Computed values

DFT (r2SCAN) gives Ir (Fm-3m, No. 225) (relaxed [111] tensile loading at a fixed hydrostatic pressure of −2 GPa, stress and strain measured from equilibrium at that pressure) (remark: past the first instability in r2SCAN) a d(Ir–Ir) (most elongated Ir–Ir bond, tensile strain ε = 7.5%) of 2.850 Å, a d(Ir–Ir) (most elongated Ir–Ir bond, tensile strain ε = 10%) of 2.894 Å, a d(Ir–Ir) (most elongated Ir–Ir bond, tensile strain ε = 12.5%) of 2.939 Å, a d(Ir–Ir) (most elongated Ir–Ir bond, tensile strain ε = 15%) of 2.983 Å, a d(Ir–Ir) (most elongated Ir–Ir bond, tensile strain ε = 17.5%) of 3.028 Å and a d(Ir–Ir) (most elongated Ir–Ir bond, tensile strain ε = 20%) of 3.074 Å.